Computed values

We ran MS0 on SrH2PbO2BrCl (space group Cm) (+3% uniaxial strain along [100]) and found that its mean atomic volume is 19 Å³ per atom.
When ordered Ga0.5Al0.5As (space group P3m1) (+0.5% biaxial strain parallel to (0001)) is calculated with PET-MAD-S 1.6 (machine-learned potential), the mean atomic volume is 23 Å³ per atom.